First-principles data

clean CoSi₂(111) with the surface stacking sequence Si/Co/Si; PBEsol ΔSCF on r²SCAN+rVV10 geometries (remark: its lab check passed, but had no case like this); Fermi-referenced Si 2p3/2 binding energy of the interior line in the bulk, calibrated using one measured line 99.58 eV
β-Si₃N₄ (0001) facet functionalized with NH₂ at 6.0/nm² and NH at 6.0/nm², Si atom (in C4H12NSi; bonded to 2 H and N, and to N of the surface) of the adsorbed product of the step N-H* + SiH2(NHtBu)2 → N-SiH2(NHtBu)* + tBuNH2, 0.67 nm⁻² coverage; HSE06 ΔSCF on r²SCAN+rVV10 geometries (remark: its lab check passed, but had no case like this; the product may have lower forms); Si 2p3/2 XPS peak position on a binding-energy scale zeroed at the adsorbate-free surface's vacuum level and calibrated with one measured line 105.15 eV; silicon 2p3/2 core-electron binding energy shift (ΔCEBE) from the same level in the substrate 0.47 eV
Cu(111) (clean surface), Si atom (in C2H6Si; bonded to 2 C, and to 3 Cu of the surface) of the adsorbed product of the step SiMe3* → SiMe2* + Me* (earlier: SiMe3(NMe2) dissociates at its bond to NMe2), 1.14 nm⁻² coverage; r²SCAN ΔSCF on r²SCAN+rVV10 geometries (remark: its lab check passed, but had no case like this; the product may have lower forms); binding energy Eb of the silicon 2p3/2 level with respect to the Fermi energy after calibration to one experimental line 99.15 eV
amorphous SiO₂ with 4.1 Si-CH₃ groups/nm², surface Si atom (bonded to 3 O, and to C of the adsorbate; 1.9 Å below the adsorbate-free surface's top heavy atom) beside reacted C2H4 (turned into C3H7 (with CH3 from the slab, on Si)), 0.69 nm⁻² coverage; PBEsol ΔSCF on r²SCAN+rVV10 geometries (remark: its lab check passed, but had no case like this; one small patch, and a learned potential made the glass; other products may be lower); Si 2p3/2 XPS peak position on a binding-energy scale zeroed at the adsorbate-free surface's vacuum level and calibrated with one measured line 107.16 eV; silicon 2p3/2 core-electron binding energy shift (ΔCEBE) from the same level in the substrate -0.67 eV